DFT results

We ran r2SCAN on InCuBaRaS4 in P21/c (ISPIN = 1) and found that its enthalpy of formation is -1.50 eV/atom.
We ran r2SCAN+U+rVV10 on CuCoO(AsO4) in P-1 and found that its cell volume per atom is 10.5 A^3/atom.
We ran r2SCAN+rVV10 on RuGa2OS2 in P21 and found that its calculated E_gap is 0.95 eV.
When MoSnSe5 in C2 is calculated with r2SCAN+rVV10, the net spin moment is 0.00 μB/atom.
We ran r2SCAN on Ag2ReCl6 in P-31m and found that its bulk modulus K is 45 GPa.
We ran r2SCAN on Fe3H2 in P-31c and found that its enthalpy of formation is 0.07 eV/atom.
We ran r2SCAN on MoTa2C2 in P4/nmm and found that its crystal density is 13.30 g/cm^3, its E_hull (compound itself excluded from the hull) is 8 meV/atom, its cohesion energy is 7.91 eV/atom and its density of states at the Fermi level is 0.33 per eV per atom.
We ran r2SCAN+rVV10 on MnZr3N5 in C2/m and found that its net spin moment is 0.00 μB/atom.
We ran r2SCAN+U on CrFeCuAgO4 in P2/c (remark: the magnetic order is undecided) and found that its net spin moment is 0.25 μB/atom.
When Fe2Pb2O5 in Ima2 is calculated with r2SCAN+U, the maximum local magnetic moment is 3.90 Bohr magnetons, the saturation magnetisation μ_0M_s is 0.00 T and the FM stabilisation energy against the most favourable competing order is -255.6 meV per magnetic atom.
We ran r2SCAN on Al2RhO5 in P-1 and found that its crystal density is 4.77 g/cm^3, its E_hull (compound itself excluded from the hull) is 141 meV/atom and its cohesion energy is 5.64 eV/atom.
We ran r2SCAN on KSiNH4F14 in P1 and found that its bulk modulus K is 13 GPa.